DFT results

Ag$_6$VF$_{12}$ (space group R$\bar{3}$), (10$\bar{1}$1) facet, top layer AgF$_2$, then Ag
functional: DFT (r2SCAN)
on-site magnetic moment μ of the outermost V atoms: 0.41 μ_B